First-principles data

Compound, System, Theory, Remark, "Infrared intensity (per cell, field normal to the surface) [km/mol]"
low-cristobalite SiO2(101) (single-silanol coverage: 4.9 nm⁻²), "band of the antisymmetric deformation of CH3 bonded to N (the higher in wavenumber of 2 such; one mode per cell) at the reacting site before the step O-Hf(NEtMe)(OH)2* + H2O → O-Hf(OH)3* + HNEtMe (earlier: Hf(NEtMe)4 binds at O-H and loses NEtMe as HNEtMe, then H2O replaces the grafted group's NEtMe with OH, releasing HNEtMe (twice)), 1.6 nm² cell", r2SCAN+rVV10, not checked against measurements, 5.6
β-Si3N4(0001) with 6.0 NH2 and 6.0 NH per nm², "band of the bend of CH bonded to two C and Ru (mixed with the wag of CH2 bonded to two C; the 2nd highest in wavenumber of 7 such; one mode per cell) at the reacting site after the step Ru(chd)(CO)3 → Ru(chd)(CO)2* + CO (chd = 1,3-cyclohexadiene), 1.5 nm² cell", r2SCAN+rVV10, not checked against measurements; the product may have lower forms, 0.0
otherwise clean Si0.25Ge0.75(001)-2×1, "band of the Si-Cl stretch of Cl bonded to Si (one mode per cell) at the reacting site before the step Cl* + H* → HCl(g) (at neighbouring atoms of two dimers in one row (Si-Cl and Si-H)), 2.5 nm² cell", r2SCAN+rVV10, not checked against measurements, 25
hydroxylated m-HfO2(001) surface at a bridging OH coverage of 7.6 nm⁻², "band of the Hf-O stretch of O bonded to three Hf (mixed with the antisymmetric Hf-O stretch of OH bonded to two Hf; antisymmetric Hf-O stretch of O bonded to three Hf; the higher in wavenumber of 2 such; one mode per cell) at the reacting site after the step O-H* + O-HfCl3* → (O)2HfCl2* + HCl (earlier: HfCl4 binds at O-H and loses Cl as HCl; one surface proton had also moved), 1.1 nm² cell", rev-vdW-DF2, "not checked against measurements; the product may have lower forms; less sure, as it couples to atoms that were held", 5.0